DFT-PBEsol gives Al4La in I4/mmm (on the lattice of Mg4La) (remark: doubtful) an in-plane Drude plasma frequency of 5.024 eV and an unscreened plasma frequency along c of 5.766 eV.
DFT-PBEsol gives YLaAl2Si2 in P-3m1 (remark: doubtful) an in-plane Drude plasma frequency of 2.659 eV.
DFT-PBEsol predicts that copper tin antimonide (CuSn2Sb) in R-3m, #166 (on the lattice of AuSn2Sb) (remark: doubtful) has an in-plane Drude plasma frequency of 7.262 eV.
DFT-PBEsol predicts that ScNb2Al intermetallic in P4/mmm, #123 has an in-plane Drude plasma frequency of 3.408 eV, an unscreened plasma frequency along c of 3.839 eV, a bulk resistivity × MFP, directional mean of 15.71 10⁻¹⁶ Ω m², a resistivity–mean free path product in the basal plane of 16.98 10⁻¹⁶ Ω m² and an out-of-plane (c-axis) ρλ product of 13.67 10⁻¹⁶ Ω m².
DFT-PBEsol predicts that MoNi4 intermetallic in I4/m, #87 (remark: doubtful) has an in-plane Drude plasma frequency of 2.975 eV.
DFT-r2SCAN predicts that IrB in I41md (remark: doubtful) has an in-plane Drude plasma frequency of 3.259 eV.
DFT-r2SCAN gives YIr intermetallic in P63/mmc, #194 (remark: doubtful) an in-plane Drude plasma frequency of 3.397 eV.
DFT-r2SCAN predicts that SrMg3Cd2 intermetallic in P6/mmm, #191 (remark: doubtful) has an in-plane Drude plasma frequency of 5.050 eV and a resistivity–mean free path product in the basal plane of 14.42 10⁻¹⁶ Ω m².
DFT-PBEsol gives RhAl5 intermetallic in P4/mmm, #123 (remark: doubtful) an in-plane Drude plasma frequency of 7.555 eV.
DFT-PBEsol predicts that TiRhPtIn intermetallic in I-4m2, #119 (remark: doubtful) has an in-plane Drude plasma frequency of 1.730 eV and a resistivity–mean free path product in the basal plane of 51.31 10⁻¹⁶ Ω m².
DFT-PBEsol predicts that copper indium antimonide (CuInSb) in P4/nmm, #129 (on the lattice of AuInSb) (remark: doubtful) has an in-plane Drude plasma frequency of 7.338 eV and an unscreened plasma frequency along c of 6.396 eV.
DFT-PBEsol gives indium telluride (In3Te) in R-3m, #166 (remark: doubtful) an in-plane Drude plasma frequency of 6.241 eV.
DFT-PBEsol gives PdRuGe in P63/mmc (remark: doubtful) an in-plane Drude plasma frequency of 3.823 eV.
DFT-PBEsol gives Ba2AuAl2 intermetallic in R-3m, #166 an in-plane Drude plasma frequency of 3.547 eV, an unscreened plasma frequency along c of 2.076 eV, a bulk resistivity × MFP, directional mean of 20.32 10⁻¹⁶ Ω m², a resistivity–mean free path product in the basal plane of 16.11 10⁻¹⁶ Ω m² and an out-of-plane (c-axis) ρλ product of 42.58 10⁻¹⁶ Ω m².
DFT-r2SCAN predicts that Zr3Mo2 intermetallic in R-3m, #166 (remark: doubtful) has an in-plane Drude plasma frequency of 3.608 eV.
DFT-r2SCAN predicts that Zr4Cu intermetallic in I4/mmm, #139 (remark: doubtful) has an in-plane Drude plasma frequency of 3.834 eV.
DFT-PBEsol gives magnesium zirconium carbide (MgZr2C) in R-3m, #166 (on the lattice of MgTi2C) (remark: doubtful) an in-plane Drude plasma frequency of 3.405 eV.
DFT-PBEsol gives hafnium nickel silicide (HfNiSi4) in R-3m, #166 (on the lattice of TiNiSi4) (remark: doubtful) an in-plane Drude plasma frequency of 3.019 eV, an unscreened plasma frequency along c of 4.066 eV and an out-of-plane (c-axis) ρλ product of 17.74 10⁻¹⁶ Ω m².
DFT-r2SCAN predicts that ZrRhPtIn intermetallic in I-4m2, #119 (remark: doubtful) has an in-plane Drude plasma frequency of 1.778 eV and a resistivity–mean free path product in the basal plane of 61.65 10⁻¹⁶ Ω m².
DFT-PBEsol predicts that NbV5 intermetallic in P-3m1, #164 (remark: doubtful) has an in-plane Drude plasma frequency of 5.809 eV.
DFT-PBEsol gives HfRhPtGa in I-4m2 (remark: doubtful) an in-plane Drude plasma frequency of 1.913 eV and a resistivity–mean free path product in the basal plane of 68.44 10⁻¹⁶ Ω m².
DFT-r2SCAN predicts that Sr2AuSb in P4/mmm (remark: doubtful) has an in-plane Drude plasma frequency of 1.872 eV.
DFT-PBEsol predicts that hafnium silver silicide (HfAgSi) in P-6m2, #187 (remark: doubtful) has an in-plane Drude plasma frequency of 2.557 eV.
DFT-r2SCAN predicts that NbCuZn intermetallic in P-6m2, #187 (on the lattice of NbIrZn) (remark: doubtful) has an in-plane Drude plasma frequency of 2.998 eV.